DFT results

Al8Mo3 [C2/m], interstitial C next to a vacancy of Mo, vacancy on the 4i Mo site, in a hole beside the vacant site, cell with β = 101°
functional: r²SCAN
defect relaxation volume (220-site supercell): 3.6 Å^3
minimum interatomic distance between the defect atom and Al: 2.00 Å
distance from the C defect atom to the center of the vacant site: 2.10 Å

carbon (C) [Fd3̄m, No. 227], sulfur–nitrogen defect pair (S_C–N_C), most stable geometry for each charge state
functional: HSE06
relaxation volume in charge state +2 with the Fermi level at the valence band maximum: 8.6 Å^3
Ω_rel for q = +2 with E_F at the conduction-band minimum: 10.3 Å^3
rate of change of the formation energy with equibiaxial tensile strain in (001), charge +2, Fermi level at the top of the valence band: -445 meV/%
minimum ∂E_form/∂ε over orientations, uniaxial tension along [110] with lateral relaxation, charge state +2, Fermi level at E_v: -282 meV/%
upper limit over orientations of the formation energy vs. tensile strain slope, uniaxial stress along [110], charge +2, Fermi energy at the valence band edge: -160 meV/%